Crystal  Symmetry  Case  Method  Result
As3Ga8P4Sb  P3m1  +1% uniaxial strain along [11-20]  hybrid DFT (HSE06)  calculated minimum vertical band gap 0.302 eV
K2SSb2Se3  P1  -  hybrid DFT (HSE06)  calculated band-gap energy 2.0 eV
Ga2O8SbTa  Cmmm  -  DFT (PBEsol)  compression modulus 205 GPa
calcium lead selenide (Ca3PbSe4)  Imma  -  PET-OMat-S (machine-learned potential)  polycrystalline transverse sound velocity 2.470 km/s; Debye temperature from elastic wave velocities 270.2 K